First-principles data

Cu2VO5 (P21/c) by r2SCAN+U -> volume 13.1 Å³ per atom